| compound | symmetry | case | functional | remark | result |
|---|---|---|---|---|---|
| In-Ga-Zn oxide (amorphous, 3:1:1 metal atomic ratio) | - | O atom (neighbours Ga at 1.98 Å (which has 4 O), In at 2.05 Å (4 O), In at 2.06 Å (5 O), Zn at 2.11 Å (4 O); 1.87 Å from the defect) at an O vacancy (charge +2; the missing O was bonded to 3 In and 1 Zn; nearest metals Zn at 2.1 Å, In at 2.3 Å, In at 2.4 Å, In at 2.6 Å and Ga at 3.8 Å) | LAK ΔSCF on r2SCAN geometries | not checked against measurements; a learned potential made the glass; without the cell's charged background, about 0.2 eV higher per unit of positive charge | ΔBE(O 1s) relative to the O mean in the defect-free film 1.49 eV |
| Hf–O bond cleavage in Hf(OH)F₂-OHf(OH)₃ (a cluster model of HfO₂) by HF together with H₃O⁺ in aqueous solution | - | explicit solvation by 3 extra waters, 1 molar etchant in preassociated form, bond from metal to entering group formed first | PBE0-D3(BJ)/SMD//B3LYP-D4 | this method missed its lab check; the change with temperature is unreliable; the metal has fewer neighbors than in many solids, so may react far more easily than its film; the metal may hold too few waters; ωB97M-V's barriers on metals are below measured ones; forms with a further bridge, which can be much lower, were left out | log10(k_Eyring/s⁻¹) per bond at 80 °C with 1 mol/L pre-associated etchant 3.5 |
| non-polar orthorhombic HfO₂ (space group Pbcn) co-doped with 3.12 cat.% La and 3.12 cat.% V | - | no applied stress, one SQS realization with cell contents Hf₃₀LaVO₆₄ | LDA | not checked against measurements | energy referenced to the polar Pca21 structure 93.6 meV per formula unit |
| polar orthorhombic (Pca21) Hf₀.₇₅Zr₀.₂₅O₂ with Mg on 6.25% of the cation sites and compensating vacancies on 3.12% of the O sites | - | no applied stress, one SQS realization with cell contents Hf₂₃Zr₇Mg₂O₆₂ | r2SCAN+rVV10 | - | ECN of O 3.4; mean interatomic distance from O to its bonded neighbors 2.125 angstrom |
| amorphous In-Ga-Zn oxide (In:Ga:Zn = 1:3:6) | - | Zn atom (bonded to 5 O; 2.70 Å from the defect) at interstitial H (charge -1; as a hydroxyl; nearest metals Zn at 2.6 Å, Zn at 2.6 Å, Zn at 2.6 Å, Ga at 2.7 Å and Zn at 2.7 Å) | LAK on r2SCAN geometries | such values missed their lab check; a learned potential made the glass; metals trap two of the electrons, and in HSE06 such forms are almost never as stable as charge +1; includes a lasting rearrangement of the glass | nuclear quadrupole coupling constant C_Q of ⁶⁷Zn -14.5 MHz |
| interstitial hydrogen near the GeO₂/Ge(001) heterointerface | - | 1.9 Å from interface 2 in a-GeO₂, bonded to 1 O for q = +1 and to 1 Ge for q = -1 | r2SCAN | one site in one model; shallow levels aren't counted | most stable charge state over the full Ge bandgap 1 e |
| In-Ga-Zn oxide (amorphous, 1:1:2 metal atomic ratio) | - | nearest metal to an H on metal at interstitial H (charge -1) | HSE06 ΔSCF on r2SCAN geometries | not checked against measurements; a learned potential made the glass; without the cell's charged background, about 0.2 eV higher per unit of positive charge; some sites include a lasting rearrangement of the glass; most sites probably have a lower form | Zn 2p CLS (min. of 22 Zn sites, site BE minus average Zn BE in the defect-free film) -0.59 eV; Zn 2p core-level binding energy shift relative to the Zn average in the defect-free film (maximum over 22 sites where the atom is Zn) 0.73 eV; mean core-level binding-energy shift ΔE_B of Zn 2p (16 sites bonded to 3 O and 1 H, zero at the Zn average of the defect-free film) -0.02 eV; mean core-level binding-energy shift ΔE_B of Zn 2p (5 sites bonded to 4 O and 1 H, zero at the Zn average of the defect-free film) -0.16 eV |
| H₃PO₄-facilitated water attack on cluster-modeled SiO₂ (Si(OSiH₃)F₂-OSiH₃) with Si-O bond rupture in an aqueous medium | - | 3 additional explicit H₂O, etchant at 1 mol L⁻¹, associative reaction path | ωB97M-V/C-PCM//B3LYP-D4 | this method missed its lab check; the change with temperature is unreliable | log10 of the Eyring rate constant per bond (s⁻¹) at 80 °C and 1 M etchant 2.3; log10 of the Eyring rate constant per bond (s⁻¹) at 160 °C and 1 M etchant 2.1 |
| zinc-blende ZnS(110), with one H₂S for each top Zn, a third of them split into SH and H | - | reaction S-H* + Si2Cl6 → S-Si(SiCl3)Cl2* + HCl (first ligand exchange; SiCl3 = trichlorosilyl), 1.22 nm² simulation cell | transition-state theory on HSE06-D3(BJ)//r2SCAN+rVV10 | r2SCAN+rVV10 missed its lab check on barriers; the reference surface relaxed to a lower form | lg(r/s⁻¹) per free surface site, gas → TS, 1 Torr, 100 °C -1.2; lg(r/s⁻¹) per free surface site, gas → TS, 1 Torr, 200 °C -1.1; lg(r/s⁻¹) per free surface site, gas → TS, 1 Torr, 300 °C -1.0; lg(r/s⁻¹) per free surface site, gas → TS, 1 Torr, 400 °C -0.9; common logarithm of the rate constant in s⁻¹ for the adsorbed reactant to cross the barrier at 100 °C 3.5; common logarithm of the rate constant in s⁻¹ for the adsorbed reactant to cross the barrier at 200 °C 5.2 |
| intermediate in the aqueous cleavage of the Si-H bond of SiF3-H by HF with H3O⁺ | - | 3 further explicit waters, etchant at 1 mol/L, its parts already together, associative path; at this point: adduct | B3LYP-D4/C-PCM | - | silicon–hydrogen separation along the bond to the leaving group 1.479 angstrom; Si–O bond distance (new bond) 1.991 angstrom; bond angle between the newly attached and departing groups 87 degrees |
| the reaction cyclo[C(CHCO)CHCHCHCH]* → cyclo[C(CH)CHCHCHCH]* + CO* on Rh(100) | - | - | harmonic transition-state theory on r2SCAN+rVV10//rev-vdW-DF2 | the same calculation in rev-vdW-DF2 missed its lab check on barriers | lg(k_fwd/s⁻¹) at 200 °C 7.4; lg(k_fwd/s⁻¹) at 300 °C 8.5; lg(k_fwd/s⁻¹) at 400 °C 9.3; log10 of the backward rate constant in site⁻¹ s⁻¹ at 300 °C and unit coverages 2.7 |
| bare Pt(111) surface | - | Hf atom (bonded to 3 N and 5 C) of intact adsorbed HfCp(NMe2)3, adsorbate coverage of 0.94 per nm² | PBEsol ΔSCF on r2SCAN+rVV10 geometries | not checked against measurements; less sure for a transition metal in a compound | core-level Hf 4f7/2 binding-energy shift (relative to Hf bonded to 3 N and 5 C in gaseous HfCp(NMe2)3, after adding the adsorbate-free surface's work function) 1.54 eV |
| N penetration TS at RhAl(110) (Al/Rh-terminated) | - | N at 1.3 at./nm², between its strongest binding sites 0 to 2.15 Å and 2.15 to 4.3 Å under the surface | rev-vdW-DF2 | - | N vib. freq. (fixed host, lower of 2 modes ⊥ to path) 620 cm-1; frequency ν of the stiffer of the two N vibrations perpendicular to the diffusion path, host held fixed 653 cm-1 |
| non-crystalline Ga-Zn oxide of metal composition Ga:Zn = 1:2 | - | O atom (bonded to 1 Ga and 2 Zn at 1.82 to 2.00 Å), defect-free, melt-quenched sample 6 | r2SCAN | such values missed their lab check; a learned potential made the glass | electric quadrupole coupling constant C_Q of the O-17 nucleus 4.64 MHz; EFG asymmetry parameter η 0.57 |
| tetragonal SrTiO3 | I4/mcm | Mn on Ti's site, charge -1, spin 2, about C1 symmetry, nucleus: O with 1 Ti at 1.93 Å, 1 Mn at 1.94 Å and 4 Sr at 2.71 to 2.79 Å, 1.94 Å from the atom with the most spin | r2SCAN on HSE06 geometries | some of the distortion may be the host's own | ¹⁷O quadrupolar coupling constant C_Q -3.03 MHz; net spin within the atom's Voronoi cell 0.019 electrons |
| thermal atomic layer deposition of iridium on the Ir(100) surface from IrCp(C2H4)2 followed by O₂ and then H₂ | - | doses: 10 Pa for 2 s then 100 Pa for 10 s then 100 Pa for 10 s, with 5 s purges | a mean-field microkinetic model on r2SCAN+rVV10//rev-vdW-DF2 (worse than guessing on published processes) | this model missed its lab check; the model has no sink for the precursor's carbon, so any that stays limits growth | onset temperature of the ALD window in a scan from 50 to 400 °C 75 °C |
| rutile (TiO₂) | - | F_O-V_O pair, charge +3, atom: O with 3 Ti at 1.76 to 2.03 Å, 2.8 Å from the defect | HSE06 ΔSCF on r2SCAN geometries | such values missed their lab check | O 1s XPS chemical shift relative to the defect-free host 0.69 eV |
| antiparallel bilayer MgBr₂ sliding from AbC AcB to AbC BaC stacking | - | registry given bottom first, anions in caps | r2SCAN+rVV10 | - | lattice constant set equal to that of the freestanding monolayer 3.821 angstrom |
| a shorted capacitor of polar (Pca21) Hf0.5Zr0.5O2 (001) on Ti-ended TiN(111) and under Ir(111) | - | 8 cation planes thick, ordered alloy, rock-salt TiN and fcc Ir strained to fit the film, abrupt single-domain model, polarization counted from cubic fluorite, polarized away from the top interface, at the interface that the polarization points away from | r2SCAN+rVV10 | not checked against measurements; the top electrode is strained by up to 6.9%; the film became distorted at an interface | area-normalised count of contacts from film oxygen to electrode iridium 7.6 per nm²; shortest O(film)–Ir(electrode) distance 1.99 angstrom; average O(film)–Ir(electrode) bond length 1.99 angstrom; area-normalised count of contacts from film zirconium to electrode iridium 11.4 per nm²; shortest Zr(film)–Ir(electrode) distance 3.22 angstrom; average Zr(film)–Ir(electrode) bond length 3.44 angstrom |
| indium vacancy near the interface between Al₂O₃ and As-terminated In₀.₅Ga₀.₅As(001) | - | interface 2 (lower, As-terminated In₀.₅Ga₀.₅As (001) vs Al₂O₃), 2.3 Å into In₀.₅Ga₀.₅As, site with 4 As bonds | TASK | one site in one model; a metastable level in HSE06; the defect moves or rebonds away from this site; the same calculation in HSE06 missed its lab check | E(+1/0) − E_V, with E_V of In₀.₅Ga₀.₅As 0.70 eV |
| C migration along the Σ5 (310)[001] symmetric tilt grain boundary in fcc Au | - | - | PBEsol | the same calculation in r2SCAN missed its lab check | segregation energy from the Au lattice interior, most stable bulk site as reference (negative = stable segregation) -1.01 eV |
| gas-phase reaction of Co(acac)2 with SiH₂Cl₂ to form Co(SiHCl₂)(acac) and acetylacetone (Hacac) | - | Hacac: acetylacetone (enol), acac: acetylacetonate | r2SCAN-D4//ωB97X-D3(BJ) | not checked against measurements | enthalpy of reaction at 298 K 153.9 kJ/mol |
| SiO₂ (amorphous, surface OH: 4.1 nm⁻²) | - | gain peak (mostly the O-H stretch of OH bonded to Si) in the infrared difference spectrum (after less before, reacting groups only, field normal to the surface, 20 cm-1 line width) of the step O-H* + O-MoOCl3* → (O)2MoOCl2* + HCl (earlier: MoOCl4 binds at O-H and loses Cl as HCl), slab model with a cell area of 1.5 nm² | r2SCAN+rVV10 | such values missed their lab check in r2SCAN+rVV10; one small patch, and a learned potential made the glass; the product may have lower forms | harmonic vibrational frequency 3844 cm-1 |
| Ru | P63/mmc | Mn on Ru's site, 96-site supercell | r2SCAN | - | intermediate principal component of the force-dipole tensor -1.1 eV; largest eigenvalue of the elastic dipole tensor 0.3 eV |